Simulation summary

| formula | space group | method | remark | result |
|---|---|---|---|---|
| cubic LiMnH$_{3}$ | #221 | r2SCAN meta-GGA | - | largest atomic moment 2.80 μB; magnetisation 1.01 T; size of the spin polarisation at Fermi level 51 %; lead of parallel spins over the best other order 69.6 meV per magnetic atom |
| orthorhombic perovskite CeMnO$_{3}$ | - | r2SCAN+U | - | largest atomic moment 3.81 μB; magnetisation 0.95 T; size of the spin polarisation at Fermi level 100 %; lead of parallel spins over the best other order 23.3 meV per magnetic atom |
| Li2FeCrO4 | P2/c | GGA-PBE | - | largest atomic moment 3.65 μB; magnetisation 0.00 T; lead of parallel spins over the best other order -96 meV per magnetic atom |
| VCrBe4 | F-43m | r2SCAN meta-GGA | - | largest atomic moment 2.25 μB; magnetisation 0.15 T; size of the spin polarisation at Fermi level 27 % |
| triclinic BaYFe$_{4}$O$_{7}$ | #1 | r2SCAN+U | - | largest atomic moment 3.72 μB; magnetisation 0.06 T; lead of parallel spins over the best other order -56 meV per magnetic atom |
| monoclinic FeAlO(PO$_{4}$) | #12 | r2SCAN meta-GGA | - | largest atomic moment 3.29 μB; magnetisation 0.00 T; lead of parallel spins over the best other order -24 meV per magnetic atom |
| KFeO3 | I4132 | r2SCAN+U | - | largest atomic moment 2.70 μB; magnetisation 0.00 T; lead of parallel spins over the best other order -20 meV per magnetic atom |
| rhombohedral Li$_{2}$CoCrO$_{4}$ | #166 | r2SCAN+U | - | largest atomic moment 2.39 μB; magnetisation 0.00 T; lead of parallel spins over the best other order -75 meV per magnetic atom |
| orthorhombic CeCo4P3Pd | No. 63 | r2SCAN meta-GGA | - | largest atomic moment 1.40 μB; magnetisation 0.48 T; size of the spin polarisation at Fermi level 61 %; lead of parallel spins over the best other order 17 meV per magnetic atom |
| monoclinic Ca$_{2}$RhRuO$_{6}$ | #12 | r2SCAN meta-GGA | - | largest atomic moment 1.31 μB; magnetisation 0.10 T; size of the spin polarisation at Fermi level 98 %; lead of parallel spins over the best other order -51 meV per magnetic atom |
| cubic MnNi$_{3}$H | #221 | GGA-PBE | - | largest atomic moment 3.49 μB; magnetisation 1.11 T; size of the spin polarisation at Fermi level 26 %; lead of parallel spins over the best other order 113 meV per magnetic atom |
| orthorhombic Mn(OH)F$_{2}$ | #44 | r2SCAN+U+rVV10 | - | largest atomic moment 3.30 μB; magnetisation 0.00 T |
| tetragonal Zn$_{3}$FeTe$_{4}$ | #115 | r2SCAN meta-GGA | - | largest atomic moment 3.31 μB; magnetisation 0.00 T; lead of parallel spins over the best other order -145 meV per magnetic atom |
| VPSO7 | P21 | r2SCAN+rVV10 | the magnetic order is undecided | largest atomic moment 1.50 μB; magnetisation 0.18 T; lead of parallel spins over the best other order 0.6 meV per magnetic atom |
| rhombohedral HgNiO$_{2}$ | #166 | r2SCAN+U | - | largest atomic moment 1.69 μB; magnetisation 0.00 T; lead of parallel spins over the best other order -14 meV per magnetic atom |
| tetragonal Rb$_{8}$Fe$_{2}$Au$_{7}$As$_{2}$ | #139 | r2SCAN meta-GGA | - | largest atomic moment 2.91 μB; magnetisation 0.00 T; size of the spin polarisation at Fermi level 0.0 %; lead of parallel spins over the best other order -364 meV per magnetic atom |